First-principles data

According to r2SCAN, Ag₆MnPt₂ (space group Immm) (AFM, alternating (110) planes) has a calculated band gap of 0.00 eV.
According to PBEsol+DMFT, Fe₂MgMnN (space group P4/mmm) ((001) biaxial strain, ε∥ = +2%, ε⊥ = 0) has a calculated band gap of 0.00 eV.
At the HSE12s level, BaCaO₆RuSr (space group F4̄3m) (remark: not the ground state) shows a calculated band gap of 0.00 eV.
At the HSE06 level, B₃Ga₄P₇ (space group Imm2) (cell parameters taken from Al₄B₃P₇) shows a calculated band gap of 1.34 eV.
According to r2SCAN, AlAs₂B₄Sb₃ (space group R3m) (+2.25% uniaxial strain parallel to [112̄0]) has a calculated band gap of 0.00 eV.
According to LDA, Ga₄GePb₄S₁₂ (space group P4̄2₁c) (ε_biax = +1.2% in the (001) plane) has a calculated band gap of 2.27 eV. As measured, unstrained Ga4GePb4S12 (tetragonal, P-421c) has a band gap of 2.35 eV (approximate).
According to r2SCAN, Mo₂Ta (space group Cmmm) has a calculated band gap of 0.00 eV.
At the HSEsol level, Ge₂HfO₈Si (space group C2/m) shows a calculated band gap of 4.26 eV.
According to r2SCAN+D3(BJ), CrO2 (space group R3m) (on the lattice of MoO2) has a calculated band gap of 0.00 eV.
According to LAK, AlKSeTe (space group I2₁2₁2₁) has a calculated band gap of 3.27 eV.
According to HSE06, IrN2 (space group P21/c) has a calculated band gap of 1.05 eV.
At the PBEsol level, Ag2AuSb4 (space group C2/m) (on the lattice of Ag2AuIn4) shows a calculated band gap of 0.00 eV.